Computed values

When InAlNSb (space group R3m) is calculated with PBE+D3(BJ), the density of states within about 0.2 eV of the Fermi energy is 0.242 states/eV per atom.
When Si2CGe (space group P3m1) is calculated with PBE, the density of states within about 0.2 eV of the Fermi energy is 0.189 states/eV per atom.
When a (10-10)-cut slab of ordered Ga0.5Al0.5 (about 8 Å thick ({211} on the underlying cubic axes), with Zn for the outermost Al) is calculated with PBE (remark: doubtful), the density of states within about 0.2 eV of the Fermi energy is 0.456 states/eV per atom.
We ran PBE+D3(BJ) on a two-dimensional (2D) nanosheet of ordered Hf0.5Zr0.5Se1.5Te0.5 (space group P21/m) (1 layer) (remark: doubtful) and found that its density of states within about 0.2 eV of the Fermi energy is 0.124 states/eV per atom.
We ran revPBE on a (10-10)-cut slab of titanium monosulfide (about 8 Å thick, with Te for the outermost S) and found that its density of states within about 0.2 eV of the Fermi energy is 0.997 states/eV per atom, its spin polarization ratio near the Fermi energy is 17.80 % and its largest local spin magnetic moment μ_spin is 0.474 μB.
When the (110) face of VNiSi (vanadium nickel silicide) (space group F-43m) (7.8 Å film) is calculated with r²SCAN (remark: doubtful), the density of states within about 0.2 eV of the Fermi energy is 0.505 states/eV per atom and the spin polarization ratio near the Fermi energy is 69.44 %.
When Mo2CoNi intermetallic (space group Pmmm) is calculated with PBEsol, the density of states within about 0.2 eV of the Fermi energy is 0.842 states/eV per atom and the Fermi velocity averaged over the Fermi surface is 3.495 10⁵ m/s.
We ran PBE on the (11-20) surface of LaRu3SiSb (space group P-6m2) (5.7 Å film) and found that its density of states within about 0.2 eV of the Fermi energy is 1.110 states/eV per atom.